| Compound | Space group | System | Method | Result |
|---|---|---|---|---|
| SnMo3S8 | P-6m2 | - | optB88-vdW | D(E) averaged from about 0.4 eV below to about 0.4 eV above E$_{F}$ 0.093 states/eV per atom |
| gamma′-TaCo$_{3}$ | - | neutral v$_{Ta}$ defect, 32-atom cell | DFT (PBEsol) | D(E) averaged from about 0.4 eV below to about 0.4 eV above E$_{F}$ 1.075 states/eV per atom; spin polarization P close to the Fermi level -44.88 %; M$_{tot}$ per cell 17.45 μ_B; maximum site-projected spin moment 1.065 μ_B |